Computed values

[GGA-PBEsol] BaSr3Zn2 (No. 99), uniaxial ε_[001] = +2%, ε⊥ = 0 (remark: without LO-TO splitting): highest zone-center phonon frequency = 112 cm⁻¹